DFT results

Crystal; System; Method; Remark; Result
BH2Cl* → BH2* + Cl* on Mo(110); -; optB88-vdW//rev-vdW-DF2; "the same calculation in rev-vdW-DF2 missed its lab check; the saddle has no imaginary mode on a rigid slab"; "transition-state energy relative to the adsorbed reactant 0.14 eV; E_a,app (from the gas-phase reactant) -2.47 eV"
conversion of surface-bound CH2C(CH2)CH2O to tmm and atomic oxygen adsorbates on ruthenium (10-15); tmm: trimethylenemethane; rev-vdW-DF2; this method missed its lab check; transition-state energy relative to the adsorbed reactant 0.76 eV
the reaction NHNH* → 2 NH* on Rh(211); -; RPBE//rev-vdW-DF2; -; "transition-state energy relative to the adsorbed reactant 0.77 eV; E_a,app (from the gas-phase reactant) -0.75 eV"